First-principles data

DFT-r2SCAN predicts that Mn3Pd3Au2 in Cmmm has a worst-axis ρ0λ of 26.6 ×10⁻¹⁶ Ω m² and a charge-current spin polarization Pj of 52 %.